DFT results

Calculations on the gas-phase electron-impact dissociative ionization GeHI + e⁻ → H⁺ + GeI + 2e⁻ with PBE0-D3(BJ)//ωB97X-D3(BJ) (remark: not checked against measurements) yield a thermodynamic threshold (T = 0 K) of 16.27 eV. With PBE0-D3(BJ)//ωB97X-D3(BJ), we obtain for the gas-phase ion-pair formation e⁻ + GaMeI → GaI⁺ + CH3⁻ + e⁻ (remark: not checked against measurements) a thermodynamic threshold (T = 0 K) of 10.08 eV. Calculations on the gas-phase electron–VOBr$_3$ collision process yielding the VOBr$_2$⁺ fragment ion, a neutral Br atom and 2 free electrons with B2GP-PLYP-D3(BJ)//ωB97X-D3(BJ) (remark: not checked against measurements) yield a thermodynamic threshold (T = 0 K) of 12.18 eV. Calculations on the gas-phase dissociative ionization e⁻ + HfF3(NMe2) → HfF2(NMe2) + F⁺ + 2 e⁻ with PBE0-D3(BJ)//ωB97X-D3(BJ) (remark: not checked against measurements) yield a thermodynamic threshold (T = 0 K) of 24.13 eV. With ωB97M-V//ωB97X-D3(BJ), we obtain for the electron-induced dipolar dissociation of gaseous GaCl$_2$(NH$_2$) into Cl⁻ and GaCl(NH$_2$)⁺ (remark: not checked against measurements) a thermodynamic threshold (T = 0 K) of 8.18 eV. Calculations on the gas-phase dissociative electron attachment e⁻ + ZrBr4 → ZrBr3 + Br⁻ with ωB97M-V//ωB97X-D3(BJ) (remark: not checked against measurements) yield a thermodynamic threshold (T = 0 K) of 0.83 eV. Calculations on the gas-phase dissociative ionization e⁻ + ZnCl(NMe2) → Zn(NMe2)⁺ + Cl + 2 e⁻ with ωB97M-V//ωB97X-D3(BJ) (remark: not checked against measurements) yield a thermodynamic threshold (T = 0 K) of 11.89 eV. Calculations on the gas-phase ion-pair formation e⁻ + Co(tmeda) → Co⁻ + tmeda⁺ + e⁻ (tmeda: tetramethylethylenediamine) with B2GP-PLYP-D3(BJ)//ωB97X-D3(BJ) (remark: not checked against measurements; a ground state's spin is unsure; an electronic state is unsure) yield a thermodynamic threshold (T = 0 K) of 6.74 eV. With PBE0-D3(BJ)//ωB97X-D3(BJ), we obtain for the gas-phase dissociative ionization e⁻ + TiF4(NH3) → TiF4 + NH3⁺ + 2 e⁻ (remark: not checked against measurements) a thermodynamic threshold (T = 0 K) of 10.75 eV. With ωB97M-V//ωB97X-D3(BJ), we obtain for the gas-phase dissociative ionization e⁻ + Ru(allyl)I(CO) → Ru(allyl)I + CO⁺ + 2 e⁻ (remark: not checked against measurements) a thermodynamic threshold (T = 0 K) of 16.01 eV. Calculations on the gas-phase ion-pair formation e⁻ + Ru(CO)4(OH2) → Ru(CO)3(OH2)⁻ (as loosely held pieces) + CO⁺ + e⁻ with ωB97M-V//ωB97X-D3(BJ) (remark: not checked against measurements; far from the other functionals) yield a thermodynamic threshold (T = 0 K) of 14.18 eV. Calculations on the gas-phase dissociative electron attachment e⁻ + MoOCl(OEt) → MoCl(OEt)⁻ + O with CCSD(T)//ωB97X-D3(BJ) (remark: not checked against measurements; a large triples correction) yield a thermodynamic threshold (T = 0 K) of 5.36 eV. With PBE0-D3(BJ)//ωB97X-D3(BJ), we obtain for the gas-phase dissociative electron attachment e⁻ + PH2(vinyl) → PH(vinyl) + H⁻ (remark: not checked against measurements) a thermodynamic threshold (T = 0 K) of 2.49 eV. With B2GP-PLYP-D3(BJ)//ωB97X-D3(BJ), we obtain for the gas-phase dissociative electron attachment e⁻ + WO2(OH)(OtBu) → WO2(OtBu)⁻ + OH (remark: not checked against measurements) a thermodynamic threshold (T = 0 K) of 3.21 eV. Calculations on the gas-phase dissociative electron attachment e⁻ + TiCl2(OEt) → TiCl(OEt) + Cl⁻ with r²SCAN-D4//ωB97X-D3(BJ) (remark: not checked against measurements) yield a thermodynamic threshold (T = 0 K) of 1.32 eV. With PBE0-D3(BJ)//ωB97X-D3(BJ), we obtain for the gas-phase ion-pair formation e⁻ + ZrCpMe3 → ZrMe3⁺ + Cp⁻ + e⁻ (remark: not checked against measurements) a thermodynamic threshold (T = 0 K) of 8.87 eV.